r2SCAN-D4//ωB97X-D3(BJ) gives the reaction CBrI(g) + e⁻ → CI⁻(g) + Br(g) (remark: not checked against measurements) a thermochemical onset at 0 K of 0.93 eV.